## wurtzite gallium mononitride, Rh$_{\mathrm{i}}$ center, charge 0, spin 1/2, about C1 symmetry, nucleus: Ga with 4 N at 1.91 to 1.95 Å, 4.16 Å from the atom with the most spin
DD-PBE0 on HSE06 geometries results
remark: the isotropic part lacks core polarization
isotropic hyperfine parameter a(⁶⁹Ga): 66.4 MHz
Ga-69 dipolar hyperfine constant A$_{dip}$ (A∥ = A$_{iso}$ + 2A_dip): 5.10 MHz

## β-Ga2O3 (C2/m), Ge on Ga's site next to Ti on Ga's site, charge +1, spin 1/2, on the Ga site with 4 O at a mean 1.84 Å and the Ga site with 6 O at a mean 2.00 Å, about C1 symmetry, nucleus: Ga with 4 O at 1.82 to 1.88 Å, 3.32 Å from the atom with the most spin
DD-PBE0 on HSE06 geometries results
remark: rough, as it's sensitive to the k-mesh; the isotropic part lacks core polarization
isotropic hyperfine parameter a(⁶⁹Ga): 43.2 MHz
Ga-69 dipolar hyperfine constant A$_{dip}$ (A∥ = A$_{iso}$ + 2A_dip): 1.33 MHz

## zinc-blende GaAs (F-43m), S on As's site next to interstitial H, charge +1, spin 1/2, about C3v symmetry, nucleus: Ga with 1 H at 1.76 Å and 3 As at 2.42 Å, 3.36 Å from the atom with the most spin
PBEsol on HSE06 geometries results
remark: this charge is never the stable one; the isotropic part lacks core polarization
isotropic hyperfine parameter a(⁶⁹Ga): 406 MHz
Ga-69 dipolar hyperfine constant A$_{dip}$ (A∥ = A$_{iso}$ + 2A_dip): 78.3 MHz

## 3C-gallium monophosphide, P$_{\mathrm{Ga}}$ center, charge +1, spin 1/2, about C3v symmetry, nucleus: Ga with 4 P at 2.36 to 2.37 Å, 9.86 Å from the atom with the most spin, mean of 3 alike
PBEsol on HSE06 geometries results
remark: the isotropic part lacks core polarization
isotropic hyperfine parameter a(⁶⁹Ga): 23.5 MHz
Ga-69 dipolar hyperfine constant A$_{dip}$ (A∥ = A$_{iso}$ + 2A_dip): 0.85 MHz